DFT results

crystal, case, method, remark, solution energy (taking up wurtzite InN and giving off wurtzite AlN) [eV per In]
a free-standing (10-10) film of 6 cation layers cut from wurtzite (P63mc) AlN, "3×2 cell, bare, doped with 1 In for Al per 92 Å² cell, dopants in the second cation layer", one-shot HSE06 on r²SCAN+rVV10 orbitals and geometries, not checked against measurements, 0.502